Compound & Case & Method & Remark & ΔBE(Si 2p) vs. the mean in the Si interior [eV] \\
\hline
SiO$_2$ film on the Si(001) substrate in model 3 & Si atom (bonded to 2 O at 1.65 Å and 2 Si at 2.31 to 2.37 Å; 0.6 Å into the amorphous SiO2 from the interface) in a stack & r²SCAN ΔSCF on HSE06 geometries & atoms' shifts narrowly missed their lab check; one small model of the interface; the frozen core made Si's shifts 12% too large in test molecules; includes this model's interface dipole & 1.85 \\